Computed values

Q: What does rev-vdW-DF2 give for vacancy-ordered double perovskite rubidium hexabromostannate (Fm-3m)?
A: The net magnetization is 0.00 μB per atom.